bare Rh(111), surface Rh atom (bonded to 9 Rh, and to C and Ni of the adsorbate; 0.2 Å above the adsorbate-free surface's top heavy atom; one of 2 alike) beside the adsorbed product of the step Ni(CO)4 → Ni(CO)3* + CO*, coverage 1.01 per nm² | r²SCAN+rVV10 (remark: the product may have lower forms) | shortest Rh-Rh bond distance 2.66 Å | upper end of the Rh–Rh bond-length range 2.79 Å | length of the Rh-C bond to the adsorbed species 1.93 Å | length of the Rh-Ni bond to the adsorbed species 2.52 Å